When GePdSc [P-62m] is calculated with linear response in r2SCAN, the electron-phonon coupling constant λ is 0.63. When SbSc3Se2 [C2/c] is calculated with linear response in r2SCAN, the electron-phonon coupling constant λ is 0.48. When Ta6Mo5Pt [Immm] is calculated with linear response in r2SCAN, the electron-phonon coupling constant λ is 0.25. When HoNiGe3 [Cmmm] is calculated with linear response in r2SCAN, the electron-phonon coupling constant λ is 0.46. We ran linear response in r2SCAN on Ag3Al5Ba [Cmcm] and found that its electron-phonon coupling constant λ is 0.48. We ran linear response in r2SCAN on Ca2Ga9Ru5 [I4/mmm] and found that its electron-phonon coupling constant λ is 0.22. We ran linear response in PBEsol on Al5Si [P4/mmm] and found that its electron-phonon coupling constant λ is 0.74. We ran linear response in r2SCAN on zirconium carbosulfide MAX phase [P63/mmc] and found that its electron-phonon coupling constant λ is 0.16. When ErGePt [Pnma] is calculated with linear response in r2SCAN, the electron-phonon coupling constant λ is 0.50. We ran linear response in PBEsol on I3La4Pb2 [P-3m1] and found that its electron-phonon coupling constant λ is 0.25. We ran linear response in r2SCAN on HgLa4Te3 [Cmmm] and found that its electron-phonon coupling constant λ is 0.20. When Al3V2 [P4/m] (spin-orbit: if heavy) is calculated with linear response in r2SCAN, the electron-phonon coupling constant λ is 0.45. We ran linear response in r2SCAN on TcIn [I4/mmm] and found that its electron-phonon coupling constant λ is 0.35. We ran linear response in r2SCAN on N4Sc3Ti [Cmmm] (spin-orbit: if heavy) and found that its electron-phonon coupling constant λ is 0.31.